First-principles data

When IrCs4O4 (C2/m) is calculated with r2SCAN, the hole mass (at 5° from c) is 40 m_e.
We ran r2SCAN+rVV10 on LiI2Br (P1) and found that its hole mass (at 5° from [110]) is 0.99 m_e and its hole mass (at 5° from [1−10]) is 1.2 m_e.
We ran r2SCAN+U on NiCu2Ba2F12 (P-1) and found that its hole mass (at 13° from b) is 2.8 m_e, its hole mass (at 27° from [1−11]) is 6.3 m_e and its hole mass (at 16° from the normal to the ab plane) is 25 m_e.
We ran r2SCAN+U on Na3FePd2O6 (P-1) and found that its hole mass (at 2° from [1−10]) is 1.7 m_e, its hole mass (at 7° from [110]) is 9.4 m_e and its hole mass (at 7° from the normal to the ab plane) is 34 m_e.
When CuCoP2O8 (P21/m) is calculated with r2SCAN+U, the hole mass (along b) is 2.3 m_e and the hole mass (along [10−1]) is 36 m_e.
We ran r2SCAN+U on TiCoCa2O6 (P21/c) and found that its hole mass (at 15° from the normal to the bc plane) is 6.9 m_e, its hole mass (along b) is 8.2 m_e and its hole mass (at 15° from c) is 8.4 m_e.
We ran r2SCAN on ZnAgF4 (P21/c) and found that its hole mass (at 9° from [10−1]) is 4.2 m_e, its hole mass (along b) is 7.8 m_e and its hole mass (at 10° from [101]) is 8.3 m_e.
We ran r2SCAN on CuBiSCl2 (Cmcm) and found that its hole mass (along c) is 1.4 m_e, its hole mass (along b) is 1.9 m_e and its hole mass (along a) is 2.8 m_e.
When Sr2IrO8H8 (P21/c) is calculated with r2SCAN, the hole mass (along c) is 5.8 m_e and the hole mass (along b) is 36 m_e.
We ran r2SCAN+U+rVV10 on CsKMoBr6 (P312) and found that its hole mass (in the ab plane) is 13 m_e.
We ran r2SCAN on Ti2CaO5 (Pbam) and found that its hole mass (along b) is 1.7 m_e, its hole mass (along c) is 2.5 m_e and its hole mass (along a) is 10 m_e.
When C14H18CuIN4S2 (C2/c) is calculated with r2SCAN+rVV10, the hole mass (along [101]) is 41 m_e.
When AlInTe3 (P21/c) is calculated with r2SCAN+rVV10, the hole mass (at 17° from the normal to the bc plane) is 0.53 m_e, the hole mass (along b) is 1.1 m_e and the hole mass (at 17° from c) is 1.5 m_e.
We ran r2SCAN on InTl3Na4O8 (R-3m) and found that its hole mass (in the ab plane) is 2.5 m_e and its hole mass (along c) is 18 m_e.
When NaLiCuF4 (Imma) is calculated with r2SCAN, the hole mass (along b) is 1.7 m_e.
When CoRaCl4 (I41/amd) is calculated with r2SCAN+U+rVV10, the hole mass (in the ab plane) is 17 m_e and the hole mass (along c) is 3.6 m_e.
When Ga3ScN4 (Cm) is calculated with r2SCAN, the hole mass (along b) is 1.4 m_e, the hole mass (at 2° from a) is 1.5 m_e and the hole mass (at 2° from the normal to the ab plane) is 3.8 m_e.
When C11H13CuNO6 (P21) is calculated with r2SCAN+rVV10, the hole mass (at 27° from [101]) is 12 m_e, the hole mass (at 10° from [10−1]) is 23 m_e and the hole mass (along b) is 26 m_e.
When MgPbF6 (R-3) is calculated with r2SCAN, the hole mass (in the ab plane) is 8.8 m_e and the hole mass (along c) is 10 m_e.
When InKRb2F6 (P21/c) is calculated with r2SCAN, the hole mass (along b) is 7.4 m_e, the hole mass (at 6° from a) is 8.0 m_e and the hole mass (at 6° from the normal to the ab plane) is 8.3 m_e.
When α-Cu2BaS2 is calculated with r2SCAN, the hole mass (along b) is 0.39 m_e, the hole mass (along c) is 1.6 m_e and the hole mass (along a) is 2.0 m_e.
When NO2PF6 (Cmmm) is calculated with r2SCAN+rVV10, the hole mass (along a) is 8.6 m_e, the hole mass (along b) is 12 m_e and the hole mass (along c) is 40 m_e.
When RbCr5S8 (C2/m) is calculated with r2SCAN, the hole mass (at 14° from [10−1]) is 0.64 m_e and the hole mass (along b) is 4.2 m_e.
We ran r2SCAN on Cu3BaF9 (Amm2) and found that its hole mass (along b) is 1.0 m_e, its hole mass (along a) is 7.8 m_e and its hole mass (along c) is 8.3 m_e.